Computed values

marcasite-type FeP2 (Pnnm), neutral P vacancy, 24-atom cell, P-rich by LDA (remark: doubtful: it includes the strain energy of another functional's geometry) -> defect formation energy 3.81 eV
ZnHfO3 (R3c) by HSE06@PBE -> computed bandgap 5.44 eV
NaS<sub>2</sub> (sodium tetrasulfide) (I-42d, no. 122), (110) surface, 10.3 Å thick by PBE+D3 -> E<sub>vac</sub> − E<sub>VBM</sub> 5.43 eV
IrO2 (P42/mnm), Sn substituting for Ir, 1 in 8 by GGA-PBEsol -> unit-cell parameter a 4.519 Å, unit-cell edge length c 3.178 Å, mean dopant-site bond length (CN = 6) 2.042 Å, volumetric strain based on volume per atom 1.947 %
GaLiNaH<sub>2</sub>, thin (110)-oriented layer, approximately 8 Å thick, indexed in the unit cell of the ordered structure by rev-vdW-DF2 (remark: doubtful) -> average DOS within approximately ±0.2 eV of the Fermi level 0.096 states/eV per atom
ordered GeS<sub>0.4</sub>Te<sub>0.6</sub> (Cm, no. 8), (010) surface, 6.0 Å thick by HSE06@PBE -> computed bandgap 0.90 eV
CoP (cobalt monophosphide) (Pnma, no. 62), (100) surface, 5.0 Å thick by LDA (remark: doubtful: it includes the strain energy of another functional's geometry) -> surface energy 2.63 J/m^2
TaMoSe2Te2 (P3m1), I substituting for Te (next to 3 Ta), 1 in 8 by LDA (remark: doubtful: it includes the strain energy of another functional's geometry) -> substitution energy -0.97 eV
Pb<sub>3</sub>SSe<sub>2</sub> (Immm, no. 71), neutral Se-on-Pb antisite (Se<sub>Pb</sub>) (site 2 of 2), cell size N<sub>atoms</sub> = 30 by GGA-PBE -> computed max. energy gap near E<sub>F</sub> 0.287 eV, computed energy separation between the highest filled and lowest empty states 0.287 eV
antifluorite disodium oxide, (111) surface, 9.6 Å thick by LDA -> E<sub>vac</sub> − E<sub>VBM</sub> 3.40 eV
ordered In<sub>0.5</sub>Al<sub>0.5</sub>N (P3m1, no. 156), (11-20) surface, 10.0 Å thick by PBEsol+D3 -> E<sub>vac</sub> − E<sub>CBM</sub> 4.22 eV
vacancy-ordered double perovskite cesium hexachloromolybdate(IV), neutral native Cl interstitial (Cl<sub>i</sub>), vs. pure elements, 36 atoms/cell by GGA-PBE -> defect formation energy 0.80 eV
CuCoSi<sub>2</sub>, thin (010)-oriented layer, approximately 12 Å thick, indexed in the unit cell of the ordered structure by LDA -> average DOS within approximately ±0.2 eV of the Fermi level 0.506 states/eV per atom
ordered Mg<sub>0.5</sub>Cd<sub>0.5</sub>Sn<sub>0.5</sub>Ge<sub>0.5</sub>O<sub>3</sub> (R3, no. 146) by RPBE -> electron effective mass 0.23 m0
cubic boron arsenide (F-43m, no. 216), (110) surface, 20.4 Å thick by HSE06@PBE -> computed bandgap 1.07 eV; vs expt.: BAs (cubic, F-43m): band gap = 2.1 eV (single crystal, (110) face, approximate, interior of cleaved surface, p-type, possible tip-induced band bending, scanning tunnelling spectroscopy)
Pd<sub>3</sub>La<sub>3</sub>As<sub>4</sub> (I-43d, no. 220) by r²SCAN -> average DOS within approximately ±0.4 eV of the Fermi level 0.755 states/eV per atom
ilmenite-type magnesium metastannate (R-3, no. 148), (11-20) surface, 5.3 Å thick by GGA-PBEsol -> average distance from each atom to its closest neighbor 2.002 Å, height difference between the highest and lowest nuclei in the film 4.387 Å, shortest nearest-neighbor distance 1.974 Å
Ti<sub>2</sub>EuBaO<sub>6</sub> (P4/mmm, no. 123), substitutional N impurity at the O site (N<sub>O</sub>) (site 1 of 2), 16.7% N doping by GGA-PBEsol -> unit-cell parameter a 5.640 Å, unit-cell edge length c 3.873 Å, mean dopant-site bond length (CN = 2) 1.933 Å, volumetric strain based on volume per atom 1.391 %
NbTiC<sub>2</sub> (R-3m, no. 166), neutral Ti-on-Nb antisite (Ti<sub>Nb</sub>), cell size N<sub>atoms</sub> = 28 by GGA-PBEsol -> average DOS within approximately ±0.4 eV of the Fermi level 0.297 states/eV per atom
MoZrN<sub>2</sub> (P-6m2, no. 187) by GGA-PBE -> single-crystal elastic constant C33 396.8 GPa, single-crystal elastic constant C44 130.7 GPa
Mg<sub>2</sub>AsI (R3m, no. 160), (11-20) surface, 4.4 Å thick by GGA-PBEsol -> E<sub>vac</sub> − E<sub>CBM</sub> 3.37 eV
ordered In<sub>0.5</sub>Ga<sub>0.5</sub>N (Pmc2<sub>1</sub>, no. 26), (010) surface, 11.8 Å thick by GGA-PBE -> average distance from each atom to its closest neighbor 2.003 Å, height difference between the highest and lowest nuclei in the film 9.690 Å, shortest nearest-neighbor distance 1.956 Å
WK<sub>2</sub>BrCl<sub>5</sub> (I4mm, no. 107) by PET-OMat-S (machine-learned potential) -> mean atomic volume 29.4 Å³ per atom
ordered Mg<sub>0.5</sub>Zn<sub>0.5</sub>GeO<sub>3</sub> (R3, no. 146), substitutional Li impurity at the Mg site (Li<sub>Mg</sub>), 1 of 4 replaced by BLYP -> total spin moment m<sub>s</sub> of the cell 0.996 μ_B, highest spin moment of any atom 0.064 μ_B
ordered Mg<sub>0.5</sub>Zn<sub>0.5</sub>O (R-3m, no. 166), -1.6% biaxial strain in the (0001) plane ({111} of the parent cubic lattice) by GGA-PBE -> computed max. energy gap near E<sub>F</sub> 2.538 eV, computed energy separation between the highest filled and lowest empty states 2.538 eV; vs expt.: Mg0.5Zn0.5O (alloy): band gap = 4.5 eV (film, metastable solid solution)
Ti<sub>2</sub>FeP<sub>2</sub>Cl<sub>2</sub> (P1, no. 1) by GGA-PBEsol (remark: doubtful: a missing or small moment may come from starting with too little spin, or none) -> average DOS within approximately ±0.4 eV of the Fermi level 0.743 states/eV per atom
Ge7Si5 (Cm), In substituting for Si (site 5 of 5), 6.67% In by r²SCAN -> computed energy separation between the highest filled and lowest empty states 0.000 eV
ZnMgGeO<sub>4</sub> (Imma, no. 74) by HSE06 -> computed max. energy gap near E<sub>F</sub> 3.987 eV, computed energy separation between the highest filled and lowest empty states 3.987 eV
In2SeS (Cm), sheet, 1 layer by PBE0@PBE (remark: doubtful) -> E<sub>vac</sub> − E<sub>CBM</sub> 3.82 eV
α-silicon nitride, substitutional Ge impurity at the N site (Ge<sub>N</sub>) (site 2 of 4), 1 of 16 replaced by PBE+D3(BJ) (remark: doubtful) -> total spin moment m<sub>s</sub> of the cell 0.499 μ_B, highest spin moment of any atom 0.156 μ_B
HfN (hafnium mononitride) (P6<sub>3</sub>/mmc, no. 194), (10-10) surface, 8.2 Å thick by r²SCAN (remark: doubtful: it includes the strain energy of another functional's geometry) -> surface energy 2.25 J/m^2
CuNi<sub>2</sub>Co (Pmm2, no. 25), (110) surface, 6.0 Å thick by GGA-PBEsol -> average DOS within approximately ±0.2 eV of the Fermi level 1.232 states/eV per atom, spin polarisation in the vicinity of the Fermi level -77.25 %, highest spin moment of any atom 1.765 μ_B